Simulation summary

compound; space group; case; functional; input bandgap (HSE06+SOC) [eV]
GaBa3N3; P63/m; -; r²SCAN's bands fitted to HSE06's (with spin-orbit coupling); 1.20
In3ZnAsSe4; P1; -; r²SCAN's bands fitted to HSE06's (with spin-orbit coupling); 1.56
HgCu2SiTe3S; Cm; -; r²SCAN's bands fitted to HSE06's (with spin-orbit coupling); 0.80
SnHgRb2Se4; I-42m; -; r²SCAN's bands fitted to HSE06's (with spin-orbit coupling); 2.31
K3As; P63/mmc; -; r²SCAN's bands fitted to HSE06's (with spin-orbit coupling); 0.83
Zn2CaO3; Cmc21; -; r²SCAN's bands fitted to HSE06's (with spin-orbit coupling); 3.46
AlMg2CuSe4; I-42m; -; r²SCAN's bands fitted to HSE06's (with spin-orbit coupling); 2.73
Al4GeSb2Te; I-42m; -; r²SCAN's bands fitted to HSE06's (with spin-orbit coupling); 1.39
Hg2MgS3; Imm2; -; r²SCAN's bands fitted to HSE06's (with spin-orbit coupling); 1.53
zinc blende CdS; -; -; r²SCAN's bands fitted to HSE06's (with spin-orbit coupling); 2.12
wurtzite-stannite Cu2CdGeS4; Pmn21; -; r²SCAN's bands fitted to HSE06's (with spin-orbit coupling); 1.67
Bi2Sb2Te3Se3; R3m; -; r²SCAN's bands fitted to HSE06's (with spin-orbit coupling); 0.18
Zn2CaP2; P-3m1; temperature: 600, bands: hse06, carriers: holes, doping: 19; r²SCAN's bands fitted to HSE06's (with spin-orbit coupling); 1.51
SnZn2GeP4; I-4; -; r²SCAN's bands fitted to HSE06's (with spin-orbit coupling); 1.89
CdLa2O4; Fd-3m; -; r²SCAN's bands fitted to HSE06's (with spin-orbit coupling); 3.34
Ba2ZnSb2; Ibam; -; r²SCAN's bands fitted to HSE06's (with spin-orbit coupling); 0.58